## GdAlO3 [No. 62]
DFT (r2SCAN) results
ΔH_f: -3.44 eV/atom
experimental value: GdAlO3 (perovskite, Pnma): formation enthalpy = -1785 kJ/mol (298 K)